DFT results

TiMo in Pm-3m, no. 221 by PBE → ρ 7.542 g/cc, avg. NN distance r_NN 2.740 Å, lattice parameter a 3.164 Å, d_min(Mo–any atom) 2.740 Å
Fe2CoPt in Amm2, no. 38 by PBE → ρ 11.90 g/cc, avg. NN distance r_NN 2.543 Å, lattice parameter a 7.236 Å, b-axis lattice constant 3.778 Å, c lattice constant 11.20 Å, ⟨d_NN⟩ (Pt site, 12-fold coordination) 2.648 Å
MnFeCoPd in P4mm by PBEsol → ρ 9.469 g/cc, avg. NN distance r_NN 2.485 Å, lattice parameter a 2.625 Å, c lattice constant 7.027 Å, ⟨d_NN⟩ (Pd site, 12-fold coordination) 2.649 Å
GeSb2Se2Te2 in I-4m2, no. 119 by LDA → ρ 6.468 g/cc, avg. NN distance r_NN 2.818 Å, lattice parameter a 5.816 Å, c lattice constant 11.07 Å, ⟨d_NN⟩ (Sb site, 6-fold coordination) 2.916 Å
Ba2Hf2As3Br3 in P-6m2, no. 187 by PBEsol → ρ 6.724 g/cc, avg. NN distance r_NN 2.853 Å, lattice parameter a 7.029 Å, c lattice constant 6.326 Å, ⟨d_NN⟩ (As site, 2-fold coordination) 2.632 Å
GeS in P63mc by rev-vdW-DF2 → ρ 3.894 g/cc, avg. NN distance r_NN 2.476 Å, lattice parameter a 3.591 Å, c lattice constant 7.994 Å, ⟨d_NN⟩ (Ge site, 6-fold coordination) 2.918 Å; vs measured: GeS (amorphous): density = 3.31 g/cm³
TiCuAl2 in P4/mmm, no. 123 by PBEsol → ρ 4.797 g/cc, avg. NN distance r_NN 2.705 Å, lattice parameter a 3.915 Å, c lattice constant 3.734 Å, ⟨d_NN⟩ (Ti site, 8-fold coordination) 2.705 Å
ordered AlTe0.5Se0.5 in R3m, no. 160 by PBE+D3(BJ) → ρ 3.939 g/cc, avg. NN distance r_NN 2.549 Å, lattice parameter a 3.903 Å, c lattice constant 24.97 Å, ⟨d_NN⟩ (Al site, 4-fold coordination) 2.565 Å
ordered Sn0.25Si0.75O2 in Pmmm, no. 47 by PBE → ρ 4.978 g/cc, avg. NN distance r_NN 1.816 Å
Ta4InTe4Se4 in F-43m by r2SCAN → ρ 8.042 g/cc, avg. NN distance r_NN 2.608 Å, lattice parameter a 11.12 Å, ⟨d_NN⟩ (In site, 4-fold coordination) 2.702 Å
SnGePbSiO8 in Imm2, no. 44 by PBEsol → ρ 7.120 g/cc, avg. NN distance r_NN 1.871 Å, lattice parameter a 6.443 Å, b-axis lattice constant 6.583 Å, c lattice constant 6.099 Å, ⟨d_NN⟩ (Pb site, 6-fold coordination) 2.126 Å
ZrNbFe2 in Amm2, no. 38 by r2SCAN → ρ 8.214 g/cc, avg. NN distance r_NN 2.507 Å, lattice parameter a 4.179 Å, b-axis lattice constant 3.070 Å, c lattice constant 9.323 Å, ⟨d_NN⟩ (Fe site, 9-fold coordination) 2.631 Å